First-principles data

compound  space group  system  theory  remark  result  measured
hexagonal ZrNiSi  P6₃mc  -  SevenNet-l3i5 (machine-learned potential)  doubtful: it relaxed to a cell whose proportions differ from the given one's by over 8%  ΔH_f -0.87 eV/atom  -
tetragonal MgSc₅Ir₄  P4/mmm  -  TM  -  density of electronic states g(E) within roughly 0.2 eV on either side of the Fermi level 0.330 states/eV per atom  -
Hf₂TiSe₆  -  2D sheet  r2SCAN meta-GGA  -  ionization potential 5.74 eV  -
orthorhombic InGaBSb₃(100) slab  Imm2  slab thickness = 4.1 Å  HSE06 hybrid DFT  -  theoretical direct gap E_g,dir 0.869 eV  -
In3AlP2Sb2  Amm2  neutral P-on-Sb antisite (next to 4 In), 32-atom cell, from the pure elements  DFT (PBEsol)  -  formation energy E_f -0.59 eV  -
double perovskite strontium yttrium tantalate(010) slab  -  slab thickness = 11.7 Å  BEEF-vdW  -  electron affinity (EA) 2.58 eV  -
monoclinic Ta₁₀W  C2/m  -  r2SCAN meta-GGA  -  a-axis length 13.58 Å; cell parameter along the b axis 4.656 Å; unit-cell parameter c 7.162 Å; density 16.89 g/cm^3; avg. NN distance r_NN 2.814 Å; lattice parameter β (conventional cell) 120.0 deg  -
tetragonal zirconium monosulfide  P4/nmm  substitutional Mg on the Zr site (Mg_Zr), with 25% magnesium  DFT-LDA  -  density of electronic states g(E) within roughly 0.4 eV on either side of the Fermi level 0.363 states/eV per atom  -
monoclinic Hf₂Ta₃Si₄  P2₁/c  neutral vacancy on the Si sublattice (V_Si) (next to 4 Hf, 1 Si and 4 Ta), simulation box of 36 atoms  DFT (PBEsol)  -  density of electronic states g(E) within roughly 0.4 eV on either side of the Fermi level 0.318 states/eV per atom  -
lanthanum antimonide  -  slab model of the (110) surface, ca. 15 Å thick  HSE06 hybrid DFT  -  theoretical band gap 0.00 eV  -
monoclinic SnSi₃  C2/m  -  DFT (PBEsol)  -  density of electronic states g(E) within roughly 0.4 eV on either side of the Fermi level 0.222 states/eV per atom  -
trigonal MnHfSb₂(101̄0) slab  P3̄m1  slab thickness = 3.4 Å  HSE12  -  density of electronic states g(E) within roughly 0.2 eV on either side of the Fermi level 0.192 states/eV per atom; degree of spin polarisation around E_F 63.68 %; max. atomic spin moment m_s 4.376 μB  -
InS  P-1  -  r2SCAN+D3(BJ)  -  a-axis length 3.952 Å; cell parameter along the b axis 4.431 Å; unit-cell parameter c 6.104 Å; density 5.155 g/cm^3; avg. NN distance r_NN 2.547 Å; S–neighbour distance averaged over the 3 closest atoms 2.565 Å  InS (orthorhombic, Pnnm): density 5.2 g/cm³ (298 K)
hexagonal RbY₂TlS₄  P6̄m2  -  GAM  doubtful  effective mass of electrons 0.93 m₀  -
monoclinic Ba₂Sr₂N₂FBr  P2/m  -  r2SCAN meta-GGA  -  volume per atom 24.0 Å³/atom  -
rhombohedral B₅PAs₃Sb(112̄0) slab  R3m  slab thickness = 3.4 Å  r2SCAN+D3(BJ)-ATM  -  ionization potential 5.56 eV  -